OH-covered a-SiO₂ with 4.1 OH nm⁻², reaction O-H* + O-Fe(C5H5)* → (O)2Fe* + CpH (later ligand exchange; following O-H* + FeCp2 → O-Fe(C5H5)* + CpH; the grafted Fe is bonded to one O and one OH of the surface), 1.45 nm² surface cell; r2SCAN+rVV10 (remark: this method missed its lab check on barriers; a spin crossing wasn't calculated; a structure isn't fully relaxed; may be largely strain; one patch of a glass that a learned potential made; the path was followed in a higher electronic state); energy barrier: 1.56 eV; E_a,rev (from adsorbed products): 1.75 eV; effective energy barrier including the desorption step (largest climb from any state to any later state): 1.56 eV
H-terminated Ge(001)-(2×1) except at the reaction site, reaction BCl2* + H* → BCl* + HCl(g) (elimination from an adsorbed fragment; the group's Cl leaves with the other site's H, and its B atom bonds to that site) at neighbouring atoms of two dimers in one row (Ge-BCl2 and Ge-H), 2.56 nm² surface cell; HSE06-D3(BJ)//r2SCAN+rVV10 (remark: not checked against measurements; a higher saddle may lie on the way); energy barrier: 2.73 eV; E_a,rev (from adsorbed products): 0.67 eV
clean Si(100) p(2×2) with buckled dimers, reaction SiH2Cl2 → SiH2Cl* + Cl* (dissociative adsorption), 1.18 nm² supercell; r2SCAN+rVV10 (remark: this method missed its lab check on barriers; a barrierless path may exist); ΔE‡ relative to the adsorbed reactants: 0.07 eV; transition-state energy relative to the separated reactants: -0.40 eV; reverse barrier: 1.95 eV; effective barrier (largest climb from any state to a later one along the reaction path): 0.07 eV